Calculated properties

## amorphous Ga-Zn oxide (Ga:Zn = 2:1), Zn atom (bonded to 5 O; 3.81 Å from the defect) at interstitial H (charge +1; as a hydroxyl; nearest metals Ga at 2.4 Å, Zn at 2.5 Å, Ga at 2.5 Å, Ga at 2.6 Å and Zn at 3.3 Å)
DFT-r2SCAN results
remark: such values missed their lab check; a learned potential made the glass
⁶⁷Zn C_Q: -23.2 MHz
electric field gradient asymmetry parameter: 0.72

## amorphous ternary oxide containing gallium and zinc in a mole ratio of 1 to 2, Zn atom (bonded to 4 O; 3.46 Å from the defect) at an O vacancy (charge +2; the missing O was bonded to 2 Ga and 2 Zn; nearest metals Zn at 2.1 Å, Ga at 2.5 Å, Ga at 2.6 Å, Ga at 2.6 Å and Zn at 2.7 Å)
HSE06 on r2SCAN geometries results
remark: such values missed their lab check; a learned potential made the glass
⁶⁷Zn C_Q: 33.6 MHz

## amorphous ternary oxide containing gallium and zinc in a mole ratio of 1 to 5, Zn atom (bonded to 5 O; 3.45 Å from the defect) at an O vacancy holding two H (charge 0; as two H on metals; the missing O was bonded to 1 Ga and 3 Zn; nearest metals Ga at 1.6 Å, Zn at 2.1 Å, Zn at 2.2 Å, Zn at 3.0 Å and Zn at 3.5 Å)
LAK on r2SCAN geometries results
remark: such values missed their lab check; a learned potential made the glass; includes a lasting rearrangement of the glass
⁶⁷Zn C_Q: -10.2 MHz

## amorphous In-Zn oxide (In:Zn = 1:5), Zn atom (bonded to 4 O; 2.54 Å from the defect) at interstitial H (charge +1; as a hydroxyl; nearest metals Zn at 2.4 Å, Zn at 2.5 Å, Zn at 2.5 Å, Zn at 2.6 Å and In at 2.7 Å)
HSE06 on r2SCAN geometries results
remark: such values missed their lab check; a learned potential made the glass
⁶⁷Zn C_Q: 15.2 MHz

## amorphous InGaZnO4 cooled from the melt at 3 K/ps, Zn atom (bonded to 4 O; to 5 O without the defect; 3.36 Å from the defect) at an O vacancy holding two H (charge 0; as two H on metals; the missing O was bonded to 2 In and 2 Zn; nearest metals In at 2.0 Å, Zn at 2.0 Å, Zn at 2.2 Å, In at 2.7 Å and Ga at 3.3 Å)
HSE06 on r2SCAN geometries results
remark: such values missed their lab check; a learned potential made the glass
⁶⁷Zn C_Q: -27.8 MHz

## amorphous In-Ga-Zn oxide (In:Ga:Zn = 1:3:6), Zn atom (bonded to 4 O; 2.65 Å from the defect) at interstitial H (charge +1; as a hydroxyl; nearest metals Zn at 2.3 Å, Zn at 2.4 Å, Ga at 2.5 Å, Zn at 2.6 Å and Ga at 2.7 Å)
DFT-r2SCAN results
remark: such values missed their lab check; a learned potential made the glass
⁶⁷Zn C_Q: 28.3 MHz
electric field gradient asymmetry parameter: 0.28

## amorphous phase of In-Ga-Zn-O with 5:1:3 cation stoichiometry, Zn atom (bonded to 4 O; 2.47 Å from the defect) at interstitial H (charge +1; as a hydroxyl; nearest metals Zn at 2.4 Å, Zn at 2.5 Å, Zn at 2.5 Å, In at 2.6 Å and In at 2.7 Å)
LAK on r2SCAN geometries results
remark: such values missed their lab check; a learned potential made the glass; the structure isn't a minimum in HSE06; includes a lasting rearrangement of the glass
⁶⁷Zn C_Q: 25.4 MHz

## amorphous ternary oxide containing indium and zinc in a mole ratio of 1 to 1, Zn atom (bonded to 4 O; 3.38 Å from the defect) at an O vacancy holding one H (charge +1; as H on metal; the missing O was bonded to 3 In; nearest metals In at 1.9 Å, In at 2.3 Å, In at 2.6 Å, Zn at 3.3 Å and Zn at 3.3 Å)
LAK on r2SCAN geometries results
remark: such values missed their lab check; a learned potential made the glass; includes a lasting rearrangement of the glass
⁶⁷Zn C_Q: 22.5 MHz

## amorphous ternary oxide containing gallium and zinc in a mole ratio of 5 to 1, Zn atom (bonded to 4 O at 1.94 to 2.06 Å), defect-free, quenched sample 5
HSE06 on r2SCAN geometries results
remark: such values missed their lab check; a learned potential made the glass
⁶⁷Zn C_Q: -14.8 MHz

## amorphous phase of In-Ga-Zn-O with 5:1:6 cation stoichiometry, Zn atom (bonded to 4 O at 1.94 to 2.05 Å) (the lower in coupling of 2 such), defect-free, quenched sample 6
HSE06 on r2SCAN geometries results
remark: such values missed their lab check; a learned potential made the glass
⁶⁷Zn C_Q: 19.8 MHz

## amorphous ternary oxide containing indium and zinc in a mole ratio of 1 to 2, Zn atom (bonded to 4 O; 3.78 Å from the defect) at interstitial H (charge -1; as a hydroxyl; nearest metals Zn at 2.5 Å, Zn at 2.6 Å, Zn at 2.6 Å, In at 2.7 Å and In at 2.7 Å)
DFT-r2SCAN results
remark: such values missed their lab check; a learned potential made the glass; it may ionize in a larger cell; metals trap two of the electrons, and in HSE06 such forms are almost never as stable as charge +1; includes a lasting rearrangement of the glass
⁶⁷Zn C_Q: -14.3 MHz
electric field gradient asymmetry parameter: 0.32

## amorphous phase of In-Ga-Zn-O with 1:1:4 cation stoichiometry, Zn atom (bonded to 4 O; 3.89 Å from the defect) (the higher in coupling of 2 such) at an O vacancy with one H 4.2 Å away (charge -1; as H on metal; the missing O was bonded to 1 In and 3 Zn; the metals nearest to the vacant site are Ga at 1.5 Å, In at 1.8 Å, Zn at 2.5 Å, Zn at 2.6 Å and Zn at 3.3 Å)
HSE06 on r2SCAN geometries results
remark: such values missed their lab check; a learned potential made the glass; metals trap two of the electrons, and in HSE06 such forms are almost never as stable as charge +1
⁶⁷Zn C_Q: -22.2 MHz

## amorphous In-Zn oxide (In:Zn = 2:1), Zn atom (bonded to 5 O; to 4 O without the defect; 2.50 Å from the defect) at interstitial H (charge -1; as a hydroxyl; nearest metals Zn at 2.5 Å, Zn at 2.7 Å, In at 2.7 Å, In at 3.0 Å and In at 3.0 Å)
DFT-r2SCAN results
remark: such values missed their lab check; a learned potential made the glass; the structure isn't a minimum in HSE06; it may ionize in a larger cell; metals trap two of the electrons, and in HSE06 such forms are almost never as stable as charge +1; includes a lasting rearrangement of the glass
⁶⁷Zn C_Q: 21.9 MHz
electric field gradient asymmetry parameter: 0.85

## amorphous ternary oxide containing gallium and zinc in a mole ratio of 1 to 1, Zn atom (bonded to 3 O and 1 H; to 3 O without the defect; 1.71 Å from the defect) at interstitial H (charge -1; as H on metal; nearest metals Zn at 1.7 Å, Zn at 1.7 Å, Zn at 2.8 Å, Zn at 3.1 Å and Ga at 3.2 Å)
DFT-r2SCAN results
remark: such values missed their lab check; a learned potential made the glass; usually not the lowest form at this charge
⁶⁷Zn C_Q: 32.1 MHz
electric field gradient asymmetry parameter: 0.25

## amorphous phase of In-Ga-Zn-O with 3:2:1 cation stoichiometry, Zn atom (bonded to 4 O; 2.57 Å from the defect) at an O vacancy (charge +2; the missing O was bonded to 1 In, 1 Ga and 1 Zn; nearest metals Ga at 2.2 Å, In at 2.5 Å, Zn at 2.6 Å, In at 3.1 Å and Ga at 3.5 Å)
HSE06 on r2SCAN geometries results
remark: such values missed their lab check; a learned potential made the glass; the sign means little, as η is near 1
⁶⁷Zn C_Q: -24.7 MHz

## amorphous ternary oxide containing indium and zinc in a mole ratio of 5 to 1, Zn atom (bonded to 4 O; 3.94 Å from the defect) at an O vacancy holding two H (charge +2; as one H on metal and a hydroxyl; the missing O was bonded to 2 In and 1 Zn; nearest metals Zn at 1.9 Å, In at 2.3 Å, In at 2.5 Å, Zn at 2.7 Å and In at 3.4 Å)
DFT-r2SCAN results
remark: such values missed their lab check; a learned potential made the glass; the sign means little, as η is near 1
⁶⁷Zn C_Q: 22.9 MHz
electric field gradient asymmetry parameter: 0.91

## amorphous phase of In-Ga-Zn-O with 2:1:1 cation stoichiometry, Zn atom (bonded to 4 O; 3.56 Å from the defect) at an O vacancy holding one H (charge +1; as H on metal; the missing O was bonded to 1 In and 2 Ga; nearest metals Ga at 1.7 Å, Ga at 2.2 Å, In at 2.3 Å, In at 3.0 Å and Zn at 3.4 Å)
LAK on r2SCAN geometries results
remark: such values missed their lab check; a learned potential made the glass
⁶⁷Zn C_Q: -29.2 MHz

## amorphous phase of In-Ga-Zn-O with 1:1:2 cation stoichiometry, Zn atom (bonded to 4 O; 3.62 Å from the defect) at interstitial H (charge +1; as a hydroxyl; nearest metals Zn at 2.3 Å, Zn at 2.4 Å, Ga at 2.8 Å, Zn at 3.1 Å and Ga at 3.2 Å)
LAK on r2SCAN geometries results
remark: such values missed their lab check; a learned potential made the glass
⁶⁷Zn C_Q: -15.8 MHz

## amorphous phase of In-Ga-Zn-O with 3:1:2 cation stoichiometry, Zn atom (bonded to 4 O; 2.99 Å from the defect) at an O vacancy holding one H (charge +1; as H on metal; the missing O was bonded to 3 In and 1 Ga; nearest metals Ga at 1.9 Å, In at 2.2 Å, In at 2.3 Å, In at 2.7 Å and Zn at 3.0 Å)
HSE06 on r2SCAN geometries results
remark: such values missed their lab check; a learned potential made the glass
⁶⁷Zn C_Q: 30.7 MHz

## amorphous In-Zn oxide (In:Zn = 1:3), Zn atom (bonded to 4 O at 1.91 to 2.02 Å), defect-free, quenched sample 7
HSE06 on r2SCAN geometries results
remark: such values missed their lab check; a learned potential made the glass
⁶⁷Zn C_Q: -15.2 MHz

## amorphous In-Ga-Zn oxide (In:Ga:Zn = 2:3:1), Zn atom (bonded to 4 O; 2.82 Å from the defect) at an O vacancy holding two H (charge 0; as two H on metals; the missing O was bonded to 1 In, 2 Ga and 1 Zn; nearest metals Ga at 2.0 Å, Ga at 2.2 Å, In at 2.3 Å, Zn at 2.8 Å and Ga at 3.4 Å)
HSE06 on r2SCAN geometries results
remark: such values missed their lab check; a learned potential made the glass
⁶⁷Zn C_Q: 46.7 MHz

## amorphous phase of In-Ga-Zn-O with 2:1:2 cation stoichiometry, Zn atom (neighbours O at 1.90, 1.97 and 1.99 Å; H at 1.84 Å; nearest metal In at 2.97 Å; 1.84 Å from the defect) at an O vacancy holding two H (charge +2; as one H on metal and a hydroxyl; the missing O was bonded to 3 In and 1 Zn; nearest metals Zn at 1.9 Å, In at 2.1 Å, In at 2.2 Å, Ga at 3.7 Å and In at 3.8 Å)
LAK on r2SCAN geometries results
remark: such values missed their lab check; a learned potential made the glass
⁶⁷Zn C_Q: -23.4 MHz
electric field gradient asymmetry parameter: 0.86

## amorphous In-Ga-Zn oxide (In:Ga:Zn = 1:2:1), Zn atom (bonded to 4 O; 4.00 Å from the defect) at an O vacancy holding one H (charge -1; as H on metal; the missing O was bonded to 2 In and 1 Ga; nearest metals Zn at 1.6 Å, Ga at 1.7 Å, In at 2.3 Å, In at 2.5 Å and In at 3.7 Å)
HSE06 on r2SCAN geometries results
remark: such values missed their lab check; a learned potential made the glass; metals trap two of the electrons, and in HSE06 such forms are almost never as stable as charge +1
⁶⁷Zn C_Q: 11.5 MHz

## amorphous In-Ga-Zn oxide (In:Ga:Zn = 2:1:3), Zn atom (bonded to 4 O; 3.73 Å from the defect) at an O vacancy holding one H (charge +1; as H on metal; the missing O was bonded to 2 In, 1 Ga and 1 Zn; nearest metals Ga at 1.7 Å, In at 2.2 Å, In at 2.5 Å, Zn at 2.5 Å and Ga at 3.2 Å)
HSE06 on r2SCAN geometries results
remark: such values missed their lab check; a learned potential made the glass
⁶⁷Zn C_Q: 21.5 MHz